Calculated properties

r²SCAN predicts that the Sc_{In} defect in indium arsenide (neutral charge state) (remark: the host's gap nearly or wholly closes in this functional) has an on-site IFC of Sc (isotropic) of 8.8 eV/Å².